Calculations on the conversion of MoCl$_{5}$(g) + 5 SiH(CH$_{3}$)$_{3}$(g) into elemental Mo(s) + 5 SiCl(CH$_{3}$)$_{3}$(g) + 5/2 H$_{2}$(g) with ωB97M-V with measured sublimation enthalpies (remark: this method missed its lab check) yield a heat of reaction at 298 K (ΔH) of -6.42 eV.